Computed values

At the DFT-HSE06 level, BaSrAg2P2 [P-3m1, trigonal] (-3.6% biaxial strain in the (0001) plane, other dimensions held) shows a theoretical minimum direct band gap of 1.146 eV, an E_strained − E_unstrained of 37.91 meV atom⁻¹ and an average in-plane stress (tensile positive) of -7.862 GPa.